First-principles data

Compound	Symmetry	System	Functional	Remark	Result
short-circuited MoN(0001)/Pca2_1-ZrO2(001)/MoN(0001) heterostructure with each electrode terminated by its Mo plane	-	8 cation layers, mismatch taken up by straining the NiAs-type MoN, abrupt interfaces, no domain walls, P = 0 taken at cubic fluorite	PBEsol with a finer k-mesh on r2SCAN+rVV10 geometries	the same calculation in r2SCAN+rVV10 missed its lab check; the electrode is strained by up to 7.6%; includes any change in the interface's bonding	n-type Schottky barrier for P away from the electrode relative to P toward it -0.87 eV
β-silicon nitride	No. 176	substitutional carbon impurity at the silicon site adjacent to a substitutional titanium impurity at the silicon site (C_Si–Ti_Si), net spin moment: 1 μB for charge +1, 0 μB for charge 0, metastable defect configuration for charge 0	HSE06	such barriers missed their lab check, and real ones can be far lower	non-radiative hole-capture barrier by Marcus theory, starting from charge state 0 0.01 eV
short-circuited Ru(0001)/HfO2(111)/Ru(0001) capacitor with a polar Pca2_1 film	-	6 cation planes thick, hcp Ru strained to fit the film, abrupt single-domain model, polarization counted from cubic fluorite, with 1 O removed for each outermost cation at its top interface, polarized toward the top interface, at the interface that the polarization points away from	r2SCAN+rVV10	not checked against measurements	density of atomic contacts across the interface between film-side O and electrode-side Ru 11.1 per nm²; minimum O(film)–Ru(electrode) interatomic distance d_min 1.99 angstrom; mean contact distance between the film's oxygen and the electrode's ruthenium atoms 2.22 angstrom; density of atomic contacts across the interface between film-side Hf and electrode-side Ru 33.4 per nm²; minimum Hf(film)–Ru(electrode) interatomic distance d_min 2.94 angstrom; mean contact distance between the film's hafnium and the electrode's ruthenium atoms 3.43 angstrom
Pt(111) clean surface	-	reaction N2H4 → NH2* + NH2* (dissociative adsorption), lateral cell area of 1.07 nm²	transition-state theory on r2SCAN+rVV10	this method missed its lab check on barriers; a structure isn't fully relaxed; its electronic state is in doubt	lg(k/s⁻¹), adsorbed state → TS, at 100 °C 4.4; lg(k/s⁻¹), adsorbed state → TS, at 200 °C 6.1; lg(k/s⁻¹), adsorbed state → TS, at 300 °C 7.2; lg(k/s⁻¹), adsorbed state → TS, at 400 °C 8.1
3C-SiC	F-43m	B on C's site next to interstitial H, 3C polytype, charge 0, C2v symmetry, local vibrational mode: the 3rd highest of 3, in a phonon gap	RPBE at r2SCAN's lattice	its lab check passed, but had no case like this	harmonic frequency 717 cm-1
a shorted capacitor of polar (Pca21) Hf0.5Zr0.5O2 (001) between Ti-ended TiN(111) electrodes	-	8 cation planes thick, ordered alloy, rock-salt TiN strained to fit the film, abrupt single-domain model, polarization counted from cubic fluorite, with 1/2 O removed and 1/2 F added for each outermost cation at its top interface, polarized toward the top interface, planes counted from the interface that the polarization points away from	r2SCAN+rVV10	not checked against measurements	average Bader charge of the cations in cation plane 7 2.63 e; average Bader charge of the cations in cation plane 8 1.76 e
defect complex of an oxygen vacancy and an added nitrogen atom near the a-ZrO2/a-Al2O3 heterointerface	-	0.1 Å into the a-Al2O3 from interface 1	HSE06	one site in one model; includes a wider rearrangement of the stack; a lower structure may be missing; not checked against measurements	passivation reaction energy at the midgap Fermi level of amorphous ZrO2, chemical potential set by N2 molecules (negative if exothermic) 1.57 eV; passivation reaction energy at the midgap Fermi level of amorphous ZrO2, NH3 consumed and 3/2 H2 formed (negative if exothermic) 2.68 eV
Ru(0001)-(1×1)-H with H in all fcc hollows	-	N atom (in C16H40N4Ta, which has no bond to the surface; bonded to 2 C and Ta; one of 2 alike) of reacted Ta(NtBu)(NEt2)3 (turned into C16H40N4Ta (with H from the slab, with no bond to the surface)), coverage 0.63 × 10¹⁴ cm⁻²	RPBE ΔSCF on r2SCAN+rVV10 geometries	not checked against measurements; other products may be lower; the hole is probably overscreened in this small cell; a charge-transfer final state, so the main line may lie higher	core-level N 1s binding-energy shift (relative to N bonded to 2 C and Ta in gaseous Ta(NtBu)(NEt2)3, after adding the adsorbate-free surface's work function) 0.92 eV
monoclinic ZrO2	P21/c	N on O's site next to Ti on Zr's site, charge 0, spin 1/2, on the O site with 3 Zr at a mean 2.09 Å, about C1 symmetry, nucleus: Zr with 6 O at 2.03 to 2.28 Å and 1 N at 2.24 Å, 2.24 Å from the atom with the most spin	PBEsol on HSE06 geometries	this charge is never the stable one	Voronoi spin population of the atom -0.006 electrons
aqueous-phase B–O bond breaking in the B(OH)F-OSi(OH)3 borosilicate-glass cluster model by HF and H3PO4	-	3 further explicit H2O molecules, [etchant] 1 M, preassociated, second alternative path, associative pathway	LC-ωPBE-D3(BJ)/SMD//B3LYP-D4	this method missed its lab check	maximum Gibbs energy rise from the reactants or any minimum to a later transition state at 25 °C 57.9 kJ mol⁻¹
CN/θ-CuAl2(101) (Al/Cu-terminated)	-	lateral cell area: 1.41 nm²	optB88-vdW//rev-vdW-DF2	not checked against measurements; the surface itself rearranges; at best metastable in rev-vdW-DF2	average formation energy per adsorbate at a coverage of 5.7 nm⁻², relative to gas-phase CH4, NH3 and H2 2.12 eV
8-formula-unit SrTiO3 perovskite supercell with 2 Nd substituted for Sr and 2 Al for Ti	-	one quasi-random cell, stress-free, space group Amm2, pseudocubic axes a ≤ b ≤ c, single domain at 0 K and fixed strain	LDA	the same calculation in r2SCAN+rVV10 missed its lab check; functionals disagree on whether it's polar; the cell is polar, so this may be a frozen ferroelectric's response; omits the quantum motion that keeps real SrTiO3 non-polar	dielectric constant along a between fields of ±1 MV/cm 111; induced dipole moment per unit volume along a at 1 MV/cm 9.70 μC/cm2; a-axis stored energy density U at 1 MV/cm 3.81 J/cm³
B adlayer on the Rh(100) surface	-	lateral cell area: 1.16 nm²	RPBE//rev-vdW-DF2	the surface itself rearranges; the thin slab's top layer has slid	average formation energy per adsorbate with respect to BH3 and H2 gases, 13.8 adsorbates/nm² -1.69 eV
vitreous As2Se3	-	one N2 molecule, bottleneck of one cell, d(center–nearest atom) = 2.36 Å in the unperturbed host, guest–host d_min = 2.76 Å for N···Se	r2SCAN on r2SCAN+rVV10 geometries	not checked against measurements; a learned potential made the glass; one of the path's saddles is unconfirmed, so the barrier may be too low; a lower path may be missing	bottleneck energy of the easiest permeation path through the glass, relative to the permeant in vacuum 1.30 eV; ETS − E_min for diffusion (TS: highest point of the easiest path through the glass, min: lowest-energy site) 1.14 eV
H interstitial in amorphous In-Zn-O (In:Zn = 1:2)	-	156-atom model no. 2	DD-PBE0 + transition-state theory with r2SCAN prefactors	a learned potential made the glass; the activation energy is too high, to judge by measurements; corrected for the glass's own relaxation	log₁₀(D₀ / cm² s⁻¹) for charge state +1, 100–400 °C -1.1
bare diamond(100), with symmetric dimers (2×1)	-	surface C atom (bonded to 3 C, and to C of the adsorbate; 0.1 Å above the adsorbate-free surface's top heavy atom) beside reacted Hf(NMe2)4 (split into C8H23HfN4 (on C) and H (on C)), coverage 0.99 per nm²	PBEsol ΔSCF on r2SCAN+rVV10 geometries	its lab check passed, but had no case like this; other products may be lower	EB(C 1s) (adsorbate-free surface E_vac = 0, calibrated to one experimental line) 290.84 eV; C 1s binding energy shift relative to the substrate peak -0.22 eV